Simulation summary

* Ba4Si2Se3S5 (P1): HSE06 (remark: doubtful: it includes the strain energy of another functional's geometry) mixing enthalpy with respect to P21/m Ba2SiSe4 and P21/m Ba2SiS4 19.95 meV/atom
* half-Heusler MgNiSb (F-43m): PBEsol+DMFT theoretical Eg 0.00 eV
* AgSbS (C2/m), P = 6 GPa: r2SCAN (remark: without LO-TO splitting) ω_max(Γ) 304 1/cm
* ordered K0.5Rb1.5PdH2 (Amm2): r2SCAN theoretical Eg 1.21 eV
* Al2CuNi (P4/mmm), lattice parameters set to NiPtAl2 values: PET-OMat-S (machine-learned potential) lowest ω_opt(Γ) (< 0 if imaginary) 116.7 1/cm
* Au2SnBi2 (P21/m): SG4 ΔHf -0.05 eV per atom
* Ag2BaGeSSe3 (P1), under uniaxial strain of -2% in the [100] direction: HSE06 atomic volume 26.3 Å³ per atom
* Pt2ZrS6 (C2/m): HSE06+D3(BJ) (remark: doubtful) me* 0.48 m₀
* NiIr2La2 (Immm): HSE03 density of states within about 0.2 eV of the Fermi energy 0.412 states/eV per atom
* chalcopyrite AgGaS2 (I-42d), -3% biaxial strain in the (001) plane: PBEsol (remark: doubtful) static relative permittivity 10.3 [experiment: unstrained AgGaS2 (chalcopyrite, I-42d): static permittivity = 8.37]
* AlGa2In3N6 (Pmm2): PBEsol speed of sound (shear waves, polycrystal) 3.444 km/s, θD^el 485.5 K
* InMnVH6 (P312): PBEsol density 4.224 g/cm3, nearest-neighbor distance averaged over all atoms 1.747 Å, unit-cell edge length a 4.169 Å, H-site bond length averaged over the 2 nearest neighbours 1.731 Å
* MgZn3S4 (P-4m2): PBEsol (remark: without LO-TO splitting) ω_max(Γ) 398 1/cm
* BiAlO2 (C2/m): r2SCAN ΔHf -2.01 eV per atom
* MgLi2SnTe4 (I-4), at 1 GPa: r2SCAN lowest ω_opt(Γ) (< 0 if imaginary) 42.94 1/cm
* Se2Br (C2/m): r2SCAN+D4 (remark: doubtful: it includes the strain energy of another functional's geometry) ΔHf -0.13 eV per atom